1. MoSiC$_{2}$ in No. 156: r2SCAN meta-GGA (remark: doubtful: the average over energy may be far from the value at the Fermi level itself, and can even change the other way) density of states within about 0.2 eV of the Fermi energy 0.285 states/eV per atom
2. Cd2InVO6 in C2/m, -2% uniaxial strain along [001]: mBJ calculated E$_{gap}$ 2.24 eV
3. PtMoSi in No. 189, at 3 GPa: SevenNet-l3i5 (machine-learned potential) average volume per atom 15.0 A^3/atom
4. ScAl$_{3}$O$_{6}$ in No. 164, biaxially strained by -3% in the (0001) plane: DFT (PBE) average electronic part of the relative permittivity 3.582, orientationally averaged refractive index in the long-wavelength limit 1.893, optical birefringence (extraordinary minus ordinary) -0.071
5. CrTaO$_{3}$F$_{2}$ in No. 63: PBE+U lattice constant a 3.390 Å, cell length b 10.34 Å, lattice parameter c 10.88 Å
6. CaF2-type nickel disilicide: DFT (PBE) min. optical phonon freq. at Γ (imag. as negative) 297.6 1/cm
7. TiCr$_{3}$Al$_{2}$C$_{2}$ in No. 156: DFT-LDA density of states within about 0.2 eV of the Fermi energy 0.592 states/eV per atom
8. wurtzite ZnS in P63mc, started as wurtzite: DFT (PBEsol) average electronic part of the relative permittivity 6.013, orientationally averaged refractive index in the long-wavelength limit 2.452, optical birefringence (extraordinary minus ordinary) 0.024; vs experimental value: ZnS (phase not stated): refractive index 2.356 (Ag-activated); ZnS (sphalerite, F-43m): electronic permittivity 5.2; ZnS (wurtzite, P63mc): size of the birefringence 0.004 (single crystal, at 1400 nm)